Calculated properties

compound  space group  theory  elastic tensor component C44 [GPa]  polycrystalline Poisson's ratio ν (Hill average)  longitudinal wave velocity of the polycrystalline aggregate [km/s]  transverse elastic wave velocity in the polycrystal [km/s]  elastic Debye temperature θD [K]
ScZrSi2Sb2  #99  PET-MAD-S 1.6 (machine-learned potential)  83.98  0.203  5.532  3.377  404.9
CaGeO2S  #99  MACE-MPA-0 (machine-learned potential)  43.75  0.248  6.606  3.824  508.9